gaseous SeCl(NMe2), name: chloro(dimethylamido)selenium | G0W0@ωB97X-D3(BJ)//ωB97X-D3(BJ) (remark: not checked against measurements) | E<sub>B</sub> of occupied level 12 (numbered from the HOMO, degenerate levels grouped) 22.5 eV | E<sub>B</sub> of occupied level 13 (numbered from the HOMO, degenerate levels grouped) 23.6 eV | E<sub>B</sub> of occupied level 14 (numbered from the HOMO, degenerate levels grouped) 25.2 eV | E<sub>B</sub> of occupied level 15 (numbered from the HOMO, degenerate levels grouped) 28.9 eV